Computed values

hexagonal TaP (P6̄m2) was studied in PET-OMat-S (machine-learned potential), where its shear modulus (Hill average) equals 126.6 GPa, its Young's modulus (Hill average) equals 312.9 GPa, its elastic constant C11 equals 291.2 GPa, its elastic constant C12 equals 123.2 GPa, its elastic constant C13 equals 135.8 GPa and its elastic constant C33 equals 439.3 GPa.